Calculated properties

Crystal; System; Functional; Transition-state interatomic distance of the O–As bond made in the reaction [angstrom]; Transition-state interatomic distance of the H–As bond made in the reaction [angstrom]; TS bond length of the O–H bond that is cleaved [angstrom]; Lower bound on the TS imaginary frequency [cm^-1]
clean β2(2×4)-reconstructed InAs(001); reaction H2O(g) → OH* + H* (dissociative adsorption) at the two atoms of one dimer (bare As and bare As), top-dimer site, 2.96 nm² simulation cell; r2SCAN+rVV10; 2.05; 1.60; 1.58; 928